First-principles data

formula; symmetry; system; method; remark; result
ordered In0.75Al0.25As; P-43m; (210) surface plane, terminated by a half-occupied layer of In, with As beneath, from the bulk band edges; r2SCAN+rVV10; -; electron affinity 4.49 eV
α-Zn2V2O7; C2/c; Cl on O's site, site 8f at 0.22 0.42 0.11, in the growth that favours it most; r2SCAN with HSE06 band edges; -; formation energy with Fermi level in mid gap 0.52 eV
Pd-In compound PdIn; Pm-3m; (110) surface plane, PdIn-terminated, with PdIn beneath; r2SCAN; -; work function 4.55 eV
Ba3In2O5F2; I4/mmm; (001) surface, ending in F over Ba, from the bulk band edges; r2SCAN; -; electron affinity 0.98 eV
wurtzite AlN; -; vacancy–sulfur complex (Vac_Al–S_N); PBE0; S_N–v_Al can rearrange into a lower defect; "transition level above valence band (+1/0) 1.96 eV; transition level above valence band (0/-1) 2.40 eV; transition level above valence band (-1/-2) 2.87 eV"
sodium indium tungsten oxide (NaInW2O8); P2/c; (010) surface plane, terminated by 4 O, with NaIn beneath; r2SCAN; -; surface energy 0.49 J/m2
wurtzite ZnO; P63mc; Ga on Zn's site next to Sn on Zn's site; PBE0; -; binding energy (positive if they attract) (Ga_Zn(+1) + Sn_Zn(+2) → Ga_Zn–Sn_Zn(+3)) -0.81 eV
CsPrS2; R-3m; Cs on Pr's site; r2SCAN+rVV10 with HSE06 band edges; "further charges may be stable; 4f levels left out"; "transition level above valence band (-1/-2) 1.09 eV; transition level below conduction band (-1/-2) 1.91 eV"
Ag2SnSe2S; Cmc2_1; silver vacancy defect (Vac_Ag); r2SCAN+rVV10 with HSE06 band edges; -; "transition level above valence band (0/-1) 0.19 eV; transition level below conduction band (0/-1) 0.62 eV"
Y6Co2Ga; Immm; (011) surface, ending in half a plane of Ga over Y; r2SCAN; -; work function 3.19 eV
L10 MnPd; P4/mmm; dilute limit of Al doping; r2SCAN; it replaces Mn; "heat of solution at saturation 0.40 eV; change of volume -0.5 Å³ per solute atom"
Cr3N2; R-3c; (01-12) surface, ending in half a plane of Cr over N; r2SCAN; -; moment within spheres of topmost atoms (Cr) 2.53 μB
antiperovskite MgCo3C; Pm-3m; (110) surface, ending in half a plane of Co over MgCoC; r2SCAN; -; surface energy 2.32 J/m2
potassium gold sulfide (KAuS5); Ibam; chlorine substitutional on sulfur (Cl_S), site 8j at 0.07 0.16 0; DD-RSH-CAM; -; "transition level above valence band (+1/0) 0.99 eV; transition level below conduction band (+1/0) 2.28 eV; transition level above valence band (0/-1) 2.29 eV; transition level below conduction band (0/-1) 0.98 eV"
Ti-Cu compound TiCu3; Pmmn; (010) surface plane, terminated by a half-occupied layer of Cu, with TiCu beneath; r2SCAN; -; work function 4.55 eV
Na2ZnS2; Ibam; (110) surface, ending in Na over S; r2SCAN; -; surface energy 0.51 J/m2